DFT results

## Au2 Ca2 P1 Sb1 [P3m1, #156], at 3 GPa
hybrid DFT (HSE06) results
lowest optical phonon at the zone centre (negative if imaginary): 55.46 cm⁻¹

## Au2 Cl1 Cs1 H1 Rb3 [Pm, #6]
DFT (PBEsol) results
transverse speed of sound in a polycrystal: 1.113 km/s
elastic Debye temperature: 111.1 K

## Al1 Nb1 O6 Sr2 [I4/m, #87]
DFT (PBEsol) results
lattice constant a: 5.486 Å
lattice constant c: 7.774 Å
density: 5.551 g/cm³
mean distance to the nearest neighbour: 2.068 Å
shortest distance from Al to its first shell of neighbours: 1.909 Å
longest distance from Al to its first shell of neighbours: 1.910 Å

## Ag1 As1 Cu2 Se4 [I-42m, #121]
PET-MAD-S 1.6 (machine-learned potential) results
bulk modulus: 61 GPa

## As4 Hg1 Mg1 Si2 [I-4, #82]
DFT (r2SCAN) results
mean electron effective mass: 0.10 electron masses

## Ge1 Li2 S1 Se3 Sn1 [Cm, #8], -1.6% biaxial strain in the (100) plane
BEEF-vdW results
calculated band gap: 1.50 eV

## Ga1 La1 Se2 [Pmn21, #31]
PET-OMat-S (machine-learned potential) results
lowest optical phonon at the zone centre (negative if imaginary): 51.70 cm⁻¹
mean lattice thermal conductivity at 300 K: 1.341 W/(m K)
mean lattice thermal conductivity at 300 K with a single isotope of each element: 1.346 W/(m K)

## Ag1 C2 N3 [Pnma, #62], -3% uniaxial strain along [001]
DFT (r2SCAN) results
longest distance from C to its first shell of neighbours: 1.288 Å
mean transverse strain: 1.087 %